First-principles data

## a C dangling bond (backed by three C, a C on a Si site of the top layer) with added NH2 near the interface of SiO2 on the polar faces of 4H-SiC (model 4), 1.1 Å into the 4H-SiC from interface 1, the Si face, (0001), of 4H-SiC against SiO2
HSE06 hybrid DFT results
remark: one site in one model; its depth differs with its charge
net spin moment, q = 0: 0.00 Bohr magnetons

## an O vacancy near the interface of amorphous Al2O3 on monolayer WSe2, 5.8 Å into the amorphous Al2O3 from interface 1, at a site bonded to 4 Al
HSE06+D3(BJ) results
remark: one site in one model
net spin moment, q = +2: 0.00 Bohr magnetons
minimum aluminum–aluminum separation across the vacancy in the +2 charge state: 3.28 Å